When a neutral interstitial Li atom in Zn<sub>3</sub>MgSSe<sub>3</sub> [P3m1] (32-atom supercell, elemental reference states) is calculated with GGA-PBEsol, the E<sub>f</sub> is 0.5 eV.
We ran GGA-PBEsol on La<sub>5</sub>NS<sub>4</sub> [I4/mmm] and found that its calculated bandgap energy is 0.0 eV.
We ran r²SCAN+SOC on Al substituting for Sn (site 1 of 3) in Sr2Cu3ZnSn4 [C222] (1 in 12) and found that its density of states within about 0.4 eV of the Fermi energy is 0.342 states/eV per atom.
We ran v2-sregTM on a neutral S vacancy (next to 1 Nb and 2 W) in NbW3S6Se2 [Imm2] (24-atom cell) and found that its density of states within about 0.4 eV of the Fermi energy is 0.273 states/eV per atom.
We ran N12 on Pd5Au4Ag2 [P-1] (remark: doubtful: it includes the strain energy of another functional's geometry) and found that its ΔE<sub>f</sub> is -0.1 eV/atom.
When the (11-20) surface of Nb<sub>2</sub>CSb [R-3m] (9.8 Å thick film) is calculated with GGA-PBEsol, the density of states within about 0.2 eV of the Fermi energy is 0.807 states/eV per atom.
When the (10-10) surface of SnPb<sub>5</sub>S<sub>4</sub>Se<sub>2</sub> [P-3m1] (10.9 Å thick film) is calculated with WC (remark: doubtful: it includes the strain energy of another functional's geometry), the surface energy is 0.5 J m⁻².
When the (001) surface of ZnVO3 [Pnma] (7.5 Å film) is calculated with r²SCAN, the vacuum work function is 5.0 eV.
We ran rVV10 on a two-dimensional (2D) nanosheet of MnTi<sub>2</sub>Te<sub>6</sub> [C2/m] (1-layer slab) and found that its magnetic moment is 0.3 μ_B/atom.
When Mg incorporated on the Zn sublattice (site 3 of 3) in Zn<sub>6</sub>Sr<sub>5</sub> [C2/m] (sublattice concentration 1/18) is calculated with GGA-PBEsol, the density of states within about 0.4 eV of the Fermi energy is 0.831 states/eV per atom.
We ran HSE on CuAgSrGe<sub>2</sub> [I-4m2] and found that its density of states within about 0.4 eV of the Fermi energy is 0.280 states/eV per atom, its Voigt–Reuss–Hill shear modulus is 38.99 GPa, its isotropic Young's modulus in the Voigt–Reuss–Hill (VRH) scheme is 98.52 GPa, its second-order elastic constant C<sub>11</sub> is 127.0 GPa, its second-order elastic constant C<sub>12</sub> is 22.90 GPa and its second-order elastic constant C<sub>13</sub> is 51.11 GPa.
When Rb<sub>2</sub>TeBrCl<sub>3</sub>I<sub>2</sub> [Cm] is calculated with PET-MAD-S 1.6 (machine-learned potential), the isotropic aggregate V<sub>S</sub> is 1.094 km/s and the elastic-constant Debye temperature T<sub>D</sub> is 109.4 K.